We ran HSE06 on Zn5In2Te8 (space group C2) and found that its calculated direct gap E_g^dir is 1.72 eV, its calculated band-gap energy (incl. SOC) is 1.45 eV, its density is 5.53 g/cm³ and its E_hull (compound itself excluded from the hull) is 15 meV per atom.
When BaZn₂Sb₂ (space group Pnma, #62) (gap: HSE06) is calculated with r2SCAN with the gap of HSE06, with independent particles, the thickness for OD 3 at 193 nm is 54 nm, the thin-film refractive index (n) at λ = 193 nm is 0.98 and the imaginary refractive index k of the film at 193 nm is 2.09.
We ran r2SCAN on InAl₂N₃ (space group Cmc2₁, #36) and found that its shear modulus is 104 GPa and its tensile modulus is 262 GPa.
When V₃Rh₅ (space group Amm2, #38) is calculated with r2SCAN, the hyperbolic window width ΔE is 0.00 eV, the C* (CIE L*C*h) is 0.0, the CIE L* is 87, the a* is 0.00, the b* (yellowness/blueness) is 0.0 and the minimum principal-axis plasma energy ħω_p,min is 2.80 eV.